First-principles data

compound; symmetry; theory; cell volume per atom [Å3/atom]
Mg5Rh2AgBi2; P4/mbm; DFT (r2SCAN); 20.4
BaHfCl6; C2/c; r²SCAN+rVV10; 28.3
HgInSeCl; P3m1; r²SCAN+rVV10; 31.6
Bi3Te2Se; P-3m1; r²SCAN+rVV10; 33.2
NiIrP; F-43m; DFT (r2SCAN); 13.0
Sr2ZnRhO6; I4/m; DFT (r2SCAN); 12.2
La2Pt3CuZn4; P-4m2; DFT (r2SCAN); 19.0
SrY2Te4; Cmcm; r²SCAN+rVV10; 34.2
AcCoC2; Amm2; DFT (r2SCAN); 14.7
Cs3AcTh2Te6; C2/m; r²SCAN+rVV10; 41.5
HfGa2Ge; I4/mmm; DFT (r2SCAN); 17.1
Sc5ZrNi6; Cmmm; DFT (r2SCAN); 15.8
Ba2SrPt2; C2/m; DFT (r2SCAN); 34.6
Ti5NiZn4; P4/mmm; DFT (r2SCAN); 15.0
La4Ir3Ga16; P4/mmm; DFT (r2SCAN); 19.5
Rh2Te; Pnma; DFT (r2SCAN); 16.9
LiUCl5; C2/c; r²SCAN+U; 31.3
Tl2CaPbO6; R3; DFT (r2SCAN); 14.4
YIn(AsO4)2; I-4m2; DFT (r2SCAN); 12.6
Y2Pt4InAl3; P-4m2; DFT (r2SCAN); 18.9
Mg3TaRh4; Pmmm; DFT (r2SCAN); 15.1
YThPd6; P4/mmm; DFT (r2SCAN); 17.7
FrK2As; Fm-3m; r²SCAN+rVV10; 35.6
La3Co2Ge4; C2/m; DFT (r2SCAN); 21.6